First-principles data

At the ωB97X-D3(BJ) level, the gas-phase protolysis PtF6 + H2O2 → Pt(OOH)F5 + HF shows a reacting Pt-F bond length in reactant 1 of 1.82 Å, a Pt–F Mayer bond order in the first reactant (reacting bond) of 0.93, a net charge on the Pt atom in reactant 1 by Hirshfeld partitioning of 1.05 e, a length of the reacting H–O bond in the second reactant of 0.97 Å and a Mayer bond index for the H-O bond that reacts in the second reactant of 0.98.

According to ωB97X-D3(BJ), the product complex of the gas-phase ligand exchange PtH2F4 + BH3 → PtH3F3 + BH2F (singlet) has a r(Pt–F) of the scissile bond of 2.12 Å, a Mayer bond order for the platinum–fluorine bond that undergoes cleavage in the reaction of 0.24, a r(B–H) of the scissile bond of 2.09 Å, a Mayer bond order for the boron–hydrogen bond that undergoes cleavage in the reaction of 0.12, a r(Pt–H) for the bond made in the reaction of 1.55 Å and a MBO of the Pt–H bond that forms in the reaction of 0.80.